First-principles data

the aqueous cleavage of the Si-F bond of Si(SiH3)3-F (a cluster model of silicon after a halogen's etch) by OH⁻, 1 further explicit water, etchant at 1 mol/L, associative path | r2SCAN-D4/SMD//B3LYP-D4 (remark: this method missed its lab check; no saddle was found, so a constrained structure stands in for it; with so few waters the separated reactants lie too high, so the etchant seems too reactive) | Gibbs free energy of the first transition state (Si-O bond formation and H transfer) relative to the separated reactants at 25 °C: 28.0 kJ mol⁻¹